First-principles data

| Crystal | Symmetry | System | Theory | Remark | Result |
|---|---|---|---|---|---|
| (110)-oriented Cu3CaO4 surface | No. 223 | terminated by a half-occupied layer of CuO2, with Cu beneath | r2SCAN | - | displacement of surface oxygen atoms away from the middle of the slab -0.12 Å; displacement of surface copper atoms away from the middle of the slab -0.26 Å |
| Rb2Mn3O4 | C2/c | (010) surface, ending in 2 Rb (out of Rb2Mn2O2) over 2 O, Mn2O2 (out of Rb2Mn2O2) and Mn | r2SCAN+U | The ionisation energy lies outside the usual range, so it may be wrong | displacement of surface rubidium atoms away from the middle of the slab -0.05 Å |
| (001)-oriented Os2DySi2 surface | No. 139 | terminated by a half-occupied layer of Dy, with Si beneath | r2SCAN | - | displacement of surface dysprosium atoms away from the middle of the slab -0.45 Å |
| Sr3Al2P4 | C2/c | (110) surface, ending in AlP over Sr | r2SCAN | - | displacement of surface aluminum atoms away from the middle of the slab -0.45 Å; displacement of surface phosphorus atoms away from the middle of the slab 0.15 Å |
| (100)-oriented BiSnPd2Ba surface | No. 11 | Sn-terminated, with Pd beneath | r2SCAN+rVV10 | - | displacement of surface tin atoms away from the middle of the slab -0.08 Å |
| (100)-oriented K3OCl surface | No. 62 | terminated by 2 K, with Cl beneath | r2SCAN+rVV10 | The ionisation energy lies outside the usual range, so it may be wrong | displacement of surface potassium atoms away from the middle of the slab -0.38 Å |
| (101)-oriented PtNi3 surface | No. 139 | terminated by a half-occupied layer of Ni, with Ni and Pt beneath | r2SCAN | - | displacement of surface nickel atoms away from the middle of the slab -0.24 Å |
| (103)-oriented Mn2CeSi2 surface | No. 139 | Mn-terminated, with Si beneath | r2SCAN | - | displacement of surface manganese atoms away from the middle of the slab -0.17 Å |
| CuC2NH2Br | P-1 | (11-1) surface, ending in Cu over NH | r2SCAN+rVV10 | - | displacement of surface copper atoms away from the middle of the slab -0.70 Å |
| PtAsP | P213 | (100) surface, ending in AsP over Pt | r2SCAN | - | displacement of surface phosphorus atoms away from the middle of the slab -0.14 Å; displacement of surface arsenic atoms away from the middle of the slab -0.01 Å |
| Cs2RbCo(CN)6 | P21/c | (10-1) surface, ending in N (out of CN2) over CN (out of CN2) and N | r2SCAN | - | displacement of surface nitrogen atoms away from the middle of the slab -0.26 Å |
| (221)-oriented Li4GeO4 surface | No. 63 | terminated by a half-occupied layer of Li, with Li, 2 O (out of LiO2), Li (out of LiO2), O, Li, GeO, a half-occupied layer of Li and GeO beneath | r2SCAN | - | displacement of surface lithium atoms away from the middle of the slab -0.32 Å |
| LaNi | Cmcm | (110) surface, ending in La over Ni | r2SCAN | - | displacement of surface lanthanum atoms away from the middle of the slab -0.04 Å |
| (101)-oriented Co2GdSi2 surface | No. 139 | Si-terminated, with Co beneath | r2SCAN | - | displacement of surface silicon atoms away from the middle of the slab 0.04 Å |
| (010)-oriented CrAg2Te4 surface | No. 74 | terminated by a half-occupied layer of Ag, with Te beneath | r2SCAN+rVV10 | - | displacement of surface silver atoms away from the middle of the slab -0.85 Å |
| AuGaO2 | R-3m | (01-15) surface, ending in half a plane of Au over O | r2SCAN | - | displacement of surface gold atoms away from the middle of the slab -0.23 Å |